Calculated properties

Calculations on Ga2PtLa (Cmcm) with r²SCAN yield an E_f of -0.96 eV per atom.